Task: estimate the DFT-r2SCAN result for Mg2 Ni3 W1 (space group P4/mmm, No. 123).
Answer: density of states within about 0.4 eV of the Fermi level 0.541 states/eV per atom and highest zone-centre vibration of the computed cell 395.8 cm⁻¹